Task: estimate the PBEsol (partly with r2SCAN force constants) + T-matrix and Boltzmann transport result for beryllium on the gallium site in beta-gallia in #12 (Ga_tet site, -1 charge state, n_def = 1×10²⁰ cm⁻³, scattering by free carriers not included, isotropic average) (remark: the same calculation in r2SCAN missed its lab check on dopants that give free carriers; the defect's scattering is probably a little low; the change in the bonds probably reaches beyond the atoms calculated; probably a little high, from the phonon mesh).
Answer: reduction of the lattice thermal conductivity at 300 K 7.5 % and added thermal resistivity at 300 K 4.8 m K/kW